[r2SCAN] wurtzite gallium(III) nitride in P63mc, Ca–Li complex (Ca_Ga–Li_Ga), charge -2, Cs symmetry, local vibrational mode: the 4th highest of 5 found about its light atoms, in a phonon gap (remark: its lab check passed, but had no case like this; the defect has a further local mode, which wasn't calculated; further local modes may be missing): harmonic wavenumber = 415 cm-1, harmonic wavenumber (⁶Li in place of ⁷Li at the defect's Li) = 423 cm-1